DFT results

| Compound | Space group | Case | Theory | Result |
|---|---|---|---|---|
| SnSi2O6 | C2/c | -0.5% biaxial strain in the (100) plane | DFT-PBEsol | unit-cell parameter a 9.753 angstrom; lattice constant b 8.897 angstrom; unit-cell edge length c 5.351 angstrom; mass density 4.109 g cm⁻³; mean nearest-neighbor separation 1.667 angstrom; shortest O nearest-neighbour distance 1.607 angstrom |
| MgScGe2 | Amm2 | -0.8% biaxial strain in the (001) plane | DFT (LDA) | theoretical energy gap 0.00 eV |